Computed values

Ag2FeF5 (#141) was studied in PBE+U, where its unit cell dimension a equals 6.767 Å and its c equals 13.30 Å.
Within PBE0, GeZnO2 (#166) is found to have a computed energy band gap of 1.87 eV.